HgRh₂O₄ (#227) by PBEsol -> energy of formation -0.66 eV/atom
BaCdW₂O₈ (#119) by PBEsol -> volume 16.7 Å³/atom